r²SCAN run on TaCrIr₂ [I4/mmm] finished: absorption of a small sphere in water (400 to 700 nm) = 8.7 μm²/μm³, absorption of a small sphere in water (700 to 1350 nm) = 3.8 μm²/μm³